First-principles data

Within HSE06, Cs3Au3P2 (cesium gold phosphide) (space group R-3m, #166) (remark: without LO-TO splitting) is found to have a highest zone-center phonon frequency of 303 cm-1.
Within PBEsol, PbFCl-type ZrOS (remark: without LO-TO splitting) is found to have a highest zone-center phonon frequency of 567 cm-1.
Ge3S4Te2 (space group P3m1, #156) (with the lattice vectors of Sn3S4Te2) was studied in r2SCAN+rVV10 (remark: without LO-TO splitting), where its highest zone-center phonon frequency equals 319 cm-1.
Within PBEsol, BaYAgTe3 (barium yttrium silver telluride) (space group Cmcm, #63) (remark: without LO-TO splitting) is found to have a highest zone-center phonon frequency of 164 cm-1.